Within LDA + Kubo-Greenwood on PBEsol geometries, a random distribution of Cl on the Al sublattice of CuAl2 (No. 140) (Al-site fraction 18%, overall site fraction 11.9/100, no phonons, direction-averaged) (remark: the lattice partly rebuilt itself on relaxing; a cell changed shape, which a film might not allow) is found to have a ρ0 of 112 μΩ·cm and a residual resistivity per unit defect concentration of 9.4 μΩ cm per % of sites.